DFT results

Compound	Space group	Case	Method	Result
ordered GaTe0.5Se0.5	-	neutral gallium-on-selenium antisite defect in a sheet, supercell of 36 atoms	HSEsol	calculated max. energy gap near E_F 0.900 eV; cell spin magnetic moment 1 μ_B; largest single-site spin moment (m_max) 0.151 μ_B
ordered Sc0.5In0.25Al0.25N(010) surface	C2/m, monoclinic	6.4 Å thick film	DFT (LDA)	EA 3.58 eV
ordered MgSn0.25Ge0.25Si0.5N2	P1, triclinic	-	DFT (LDA)	m_e* 0.30 m0
MgAg3(100) surface	I4/mmm, tetragonal	6.1 Å thick film	DFT-r2SCAN	work function 4.04 eV
Ti3NbCN3	R3m, rhombohedral	neutral carbon monovacancy, supercell of 32 atoms	DFT-PBEsol	mean outward NN displacement Δr around the defect 0.069 Å; maximum host-atom displacement Δr_max 0.085 Å
ZnHgTe2	R3m	(11-20) surface, 9.0 Å film	DFT-PBE	calculated E_gap 1.03 eV
LiInAsCl(11-20) surface	R3m, rhombohedral	6.3 Å thick film	revPBE	EA 3.84 eV
Si2CGe	Pmn21, orthorhombic	-	MACE-MPA-0 (machine-learned potential)	volume 15.5 Å^3/atom
alpha-cristobalite SiO2	-	neutral oxygen monovacancy, supercell of 24 atoms	DFT (LDA)	mean outward NN displacement Δr around the defect -0.280 Å; maximum host-atom displacement Δr_max 0.978 Å
LiF	-	(001) slab, thickness ≈ 10 Å, Na substituted for the outermost Li	DFT-PBEsol	calculated minimum direct band gap 5.677 eV
YIn2GaN4(010) surface	Cm, monoclinic	5.4 Å thick film	DFT-r2SCAN	average nearest-neighbour interatomic distance 2.011 Å; film thickness measured between the outermost atomic centers 3.860 Å; shortest interatomic distance 1.842 Å
cubic perovskite RbZnF3	-	cadmium substituting for zinc, 1 in every 8 substituted	HSE06@PBE	calculated max. energy gap near E_F 5.985 eV; calculated E_gap (HOMO-LUMO) 5.985 eV